DFT results

| Compound | Case | Functional | Remark | Ground-state q_Bader(Ru) [e] | Final-state partial charge on Ru from Bader analysis, including the charge of the core hole [e] |
|---|---|---|---|---|---|
| (2×2)-O/Ru(0001) (0.25 ML, hcp hollow) | surface Ru atom (bonded to H and 9 Ru; 1.2 Å below the adsorbate-free surface's top heavy atom) beside intact adsorbed AlH3(NMe3), coverage 0.99 per nm² | r2SCAN on r2SCAN+rVV10 geometries | at best metastable, as a reacted form is lower | 0.01 | -0.30 |